First-principles data

| crystal | symmetry | functional | average electron effective mass [m0] |
|---|---|---|---|
| C14H16O4Se | C2/c | r²SCAN+rVV10 | 5.40 |
| InIBr | No. 5 | r²SCAN+rVV10 | 2.90 |
| Ag3FeF8 | P1 | r²SCAN+U | 2.10 |
| Na5P3O10 | C2/c | r2SCAN | 0.52 |
| C12H17NS2 | No. 4 | r²SCAN+rVV10 | 4.00 |
| C15H13NO2 | No. 2 | r²SCAN+rVV10 | 5.60 |
| KCs3I4 | No. 65 | r²SCAN+rVV10 | 0.36 |
| KScGe2O6 | C2/c | r2SCAN | 0.57 |